Calculated properties

Within HSEsol, RbHgF2 (space group No. 2) is found to have a formation energy per atom of -1.95 eV per atom.
Y4Fe3CoB4 (space group Pmm2) was studied in r²SCAN, where its K_0 equals 107 GPa.
Cs5Se2I (space group No. 140) was studied in r²SCAN, where its ρ equals 4.06 g cm⁻³, its E_hull (compound itself excluded from the hull) equals 30 meV per atom and its atomization energy per atom equals 2.59 eV per atom.
Fe2AlVO6 (space group R3) (transition: Curie) was studied in HSE06 fit to orders, where its mean-field Curie temperature from HSE06 energy mapping equals 476 K, its Curie–Weiss temperature Θ_CW from a spin-model fit to HSE06 energies of magnetic orders equals -210 K, its width of the magnon spectrum from mapping HSE06 energies of magnetic orders onto a spin model equals 156 meV and its D_sw (HSE06 energy mapping) equals 137 meV Å².
Y5N4 (space group No. 166) was studied in r²SCAN, where its formation energy per atom equals -1.73 eV per atom.
Sc2Sn2O5 (space group No. 166) was studied in r²SCAN+rVV10, where its atomic volume equals 13.5 Å³ per atom.
Al2Zr3P8O24F10 (space group No. 2) was studied in r²SCAN+rVV10, where its K_0 equals 26 GPa.
Fe4Be3Si (space group No. 140) was studied in PBEsol, where its magnetic moment per atom equals 0.67 μ_B/atom.
CuFeO3 (space group No. 148) was studied in r²SCAN+U, where its elastic shear modulus equals 91 GPa and its Young's modulus equals 239 GPa.
Ba2GeSiP4 (space group No. 15) was studied in r²SCAN, where its ρ equals 4.07 g cm⁻³, its E_hull (compound itself excluded from the hull) equals 24 meV per atom and its atomization energy per atom equals 4.09 eV per atom.
orthorhombic chromium nitride (space group No. 59) was studied in PBEsol, where its ρ equals 6.55 g cm⁻³, its E_hull (compound itself excluded from the hull) equals 137 meV per atom and its total DOS at the Fermi energy equals 0.27 per eV per atom. Experimentally, CrN (fcc, Fm-3m) has a density of 6.12 g/cm³.
SbO(BF4) (space group No. 4) was studied in HSE06, where its computed direct band gap equals 5.77 eV.